First-principles data

hcp elemental erbium by optB86b-vdW (remark: 4f moments left out) → spin magnetic moment μ_S on the erbium atom 0.00 μ_B [experimental value: ordered moment 9 μB (hcp, for Er, neutron diffraction)]
CsTmCdTe3 (space group Cmcm), cell and ions relaxed in r2SCAN+rVV10 by LC-ωPBE (remark: 4f levels left out) → theoretical smallest direct gap 6.62 eV [experimental value: band gap 2.01 eV (orthorhombic)]